DFT results

gas-phase reaction Pt(CH₃)₂(cod) + PH₃ → PtH(CH₃)₂(PH₂)(cod), cod: 1,5-cyclooctadiene
functional: ωB97X-D3(BJ)
atomic charge of Pt in the first reactant from Hirshfeld population analysis: 0.36 e
R_P–H (reacting bond in reactant 2): 1.42 angstrom
P-H Mayer BO (reacting bond, reactant 2): 0.98
q(P) (Hirshfeld, second reactant): 0.02 e